PBE+D3(BJ) gives niobium disulfide (space group R3m) (at p = 8 GPa) an average DOS within approximately ±0.2 eV of the Fermi level of 0.790 states/eV per atom and an average band velocity magnitude at EF of 2.815 10⁵ m/s.
PBE+D3(BJ) predicts that NbSnS4 (space group C2/m) (+0.8% (100) biaxial strain) has an average DOS within approximately ±0.2 eV of the Fermi level of 0.408 states/eV per atom, a strain energy of 1.035 meV per atom and an average in-plane normal stress (+ tensile, − compressive) of 1.050 GPa.
DFT (LDA) gives Sr2SnPbO6 (space group Pmm2) (remark: doubtful) an average DOS within approximately ±0.2 eV of the Fermi level of 0.018 states/eV per atom.
DFT (PBEsol) gives RuPdNi2Ge4 (space group Pm) ((001) biaxial strain, ε∥ = -2.25%, ε⊥ = 0) an average DOS within approximately ±0.2 eV of the Fermi level of 0.284 states/eV per atom, a strain energy of 18.21 meV per atom and an average in-plane normal stress (+ tensile, − compressive) of -9.482 GPa.
DFT (r2SCAN) gives W2Si3Ge (space group Amm2) ((001) biaxial strain, ε∥ = +2.4%, ε⊥ = 0) an average DOS within approximately ±0.2 eV of the Fermi level of 0.095 states/eV per atom, a strain energy of 25.05 meV per atom and an average in-plane normal stress (+ tensile, − compressive) of 11.54 GPa.
DFT (r2SCAN) predicts that In2NSb (space group Cm) (-3.6% uniaxial strain along [100]) (remark: doubtful: the average over energy may be far from the value at the Fermi level itself, and can even change the other way) has an average DOS within approximately ±0.2 eV of the Fermi level of 0.148 states/eV per atom.
WC gives AlB2-type hafnium diboride (-3% [0001] uniaxial strain) an average DOS within approximately ±0.2 eV of the Fermi level of 0.099 states/eV per atom.
r2SCAN+rVV10 predicts that TiSnSe4 (space group P2/m) (at p = 4 GPa) has an average DOS within approximately ±0.2 eV of the Fermi level of 0.227 states/eV per atom.
DFT (PBEsol) gives MnNiAs (space group Pmm2) an average DOS within approximately ±0.2 eV of the Fermi level of 0.537 states/eV per atom, a spin polarisation in the vicinity of the Fermi level of -45.59 % and a maximum local spin moment of 2.919 μ_B.
DFT (PBEsol) gives B3AlP2Sb2 (space group Amm2) an average DOS within approximately ±0.2 eV of the Fermi level of 0.153 states/eV per atom.
DFT (PBE) gives WCS (space group C2/m) (at p = 5 GPa) an average DOS within approximately ±0.2 eV of the Fermi level of 0.402 states/eV per atom.
DFT (LDA) predicts that YNbAs2Cl2 (space group P-6m2) has an average DOS within approximately ±0.2 eV of the Fermi level of 0.748 states/eV per atom.
SCAN gives AuCuSn8 (space group C222) (+1.5% shear strain between [100] and [001]) (remark: doubtful) an average DOS within approximately ±0.2 eV of the Fermi level of 0.421 states/eV per atom.
DFT (PBE) gives Nb2CAs MAX phase an average DOS within approximately ±0.2 eV of the Fermi level of 0.350 states/eV per atom.
WC predicts that Cs (space group Im-3m) has an average DOS within approximately ±0.2 eV of the Fermi level of 1.287 states/eV per atom and an average band velocity magnitude at EF of 5.576 10⁵ m/s.
DFT (PBE) gives GeAs2S2Te2 (space group I-4m2) an average DOS within approximately ±0.2 eV of the Fermi level of 0.535 states/eV per atom.
revPBE predicts that BaFe2P2 (space group I4/mmm) has an average DOS within approximately ±0.2 eV of the Fermi level of 0.547 states/eV per atom.
DFT (PBE) predicts that rutile platinum dioxide has an average DOS within approximately ±0.2 eV of the Fermi level of 0.474 states/eV per atom.
DFT (LDA) gives WVSi2 (space group Pmc21) an average DOS within approximately ±0.2 eV of the Fermi level of 0.899 states/eV per atom and a maximum local spin moment of 0.001 μ_B.
DFT (r2SCAN) gives SrHg2As2 (space group P-3m1) an average DOS within approximately ±0.2 eV of the Fermi level of 0.061 states/eV per atom.
PBE+D3(BJ) predicts that SnSeTe (space group P3m1) (-0.75% [1-100] uniaxial strain) has an average DOS within approximately ±0.2 eV of the Fermi level of 0.505 states/eV per atom, an average band velocity magnitude at EF of 6.857 10⁵ m/s, a strain energy of 0.210 meV per atom and a uniaxial stress σ (positive in tension) of -0.353 GPa.
In experiments on unstrained CoNi (Fm-3m), the ordered moment is 1.8 μB (for Co, neutron diffraction). DFT (LDA) gives CoNi (space group P4/mmm) (-0.75% (001) biaxial strain) an average DOS within approximately ±0.2 eV of the Fermi level of 1.214 states/eV per atom, a spin polarisation in the vicinity of the Fermi level of -68.78 % and a maximum local spin moment of 1.590 μ_B.
DFT (PBEsol) predicts that Nb4VC2N3 (space group Cm) (-3% (001) biaxial strain) has an average DOS within approximately ±0.2 eV of the Fermi level of 0.460 states/eV per atom, a strain energy of 38.75 meV per atom and an average in-plane normal stress (+ tensile, − compressive) of -20.70 GPa.
revPBE gives LaZn (space group Pm-3m) an average DOS within approximately ±0.2 eV of the Fermi level of 1.078 states/eV per atom and an average band velocity magnitude at EF of 3.756 10⁵ m/s.
PBE+D3+SOC gives AsSb (space group R3m) (remark: doubtful) an average DOS within approximately ±0.2 eV of the Fermi level of 0.045 states/eV per atom.
AM05 gives Na6CSe (space group P-6m2) an average DOS within approximately ±0.2 eV of the Fermi level of 0.221 states/eV per atom.
DFT (PBE) gives RuIr (space group P-6m2) ((0001) biaxial strain, ε∥ = -3.6%, ε⊥ = 0) an average DOS within approximately ±0.2 eV of the Fermi level of 0.919 states/eV per atom, an average band velocity magnitude at EF of 5.552 10⁵ m/s, a strain energy of 102.6 meV per atom and an average in-plane normal stress (+ tensile, − compressive) of -35.97 GPa.
DFT (PBEsol) gives tantalum (space group Fm-3m) an average DOS within approximately ±0.2 eV of the Fermi level of 1.199 states/eV per atom and an average band velocity magnitude at EF of 5.731 10⁵ m/s.
optB88-vdW gives InSbS4 (space group Cmmm) (at p = 8 GPa) (remark: doubtful) an average DOS within approximately ±0.2 eV of the Fermi level of 0.144 states/eV per atom.
DFT (PBEsol) predicts that ZrVPd2Si4 (space group P4/mmm) has an average DOS within approximately ±0.2 eV of the Fermi level of 0.514 states/eV per atom.
DFT (PBE) predicts that Li4SnSiP4 (space group Amm2) has an average DOS within approximately ±0.2 eV of the Fermi level of 0.214 states/eV per atom.
DFT (PBEsol) gives platinum silicide (space group P213) an average DOS within approximately ±0.2 eV of the Fermi level of 0.229 states/eV per atom.